{"formula": "InAuO", "sg": "P4/mmm, No. 123", "xc": "WC", "N(E) within ~0.2 eV of E_F [states/eV per atom]": 0.344}